First-principles data

PBE predicts that cubic Mn-Al compound MnAl (Pm3̄m, No. 221) (remark: not the ground state) has a largest atomic spin magnetic moment of 2.227 μB. In the lab, MnAl (τ, P4/mmm) shows an ordered moment of 1.94 μB (for Mn).
optB86b-vdW predicts that a 2D sheet of TiFeCl₆ (titanium iron chloride) has a largest atomic spin magnetic moment of 3.536 μB.
PBE predicts that rhombohedral TiBiAl₂O₆ (titanium bismuth aluminum oxide) (R3, No. 146) has a largest atomic spin magnetic moment of 0.743 μB.
revPBE+U predicts that rhombohedral AgCrTe₂ (silver chromium telluride) (R3m, No. 160) (+3% (0001) biaxial strain, out-of-plane dimension fixed) has a largest atomic spin magnetic moment of 3.706 μB.
HSE06 predicts that rhombohedral ordered NdAl₀.₅Ga₀.₅O₃ (R3̄, No. 148) has a largest atomic spin magnetic moment of 2.827 μB.
LDA gives MnFePdNi5 (P4/mmm) a largest atomic spin magnetic moment of 3.266 μB.
PBEsol+U gives orthorhombic HfV₃O₈ (hafnium vanadium oxide) (Pmmm, No. 47) a largest atomic spin magnetic moment of 1.078 μB.
SCAN gives MnSnTi2O6 (R3) a largest atomic spin magnetic moment of 4.499 μB.